DFT results

At the MACE-MPA-0 (machine-learned potential) level, tetragonal Mg5Zr4 [I4/mmm] (+2% isotropic strain within the (110) plane) shows a volume of 23.1 Å³ per atom.
At the SevenNet-l3i5 (machine-learned potential) level, Mn3N [P6322] (-0.8% biaxial strain in the (10-10) plane) shows an energy relative to the unstrained cell of 1.236 meV/atom and a mean in-plane stress, positive in tension of -2.335 GPa.